transition-state theory on r2SCAN+rVV10 (no better than guessing on published processes) predicts that the initial uptake of tetrakis(ethylmethylamido)hafnium with no inhibitor on clean TiC(100) vs. a-SiO$_2$ with 4.1 OH/nm² (partial pressure of the precursor: 10 Pa) (remark: this method missed its lab check on sticking probabilities; first steps on ideal surfaces, not a film's selectivity; one patch of a glass that a learned potential made; the slab has a lower form; this approach missed its lab check on selectivity; uptake on SiO2 may be too high; uptake on TiC(100) may be too high) has a lg of the uptake rate on TiC(100) relative to that on SiO$_2$, at 150 °C of 0.0.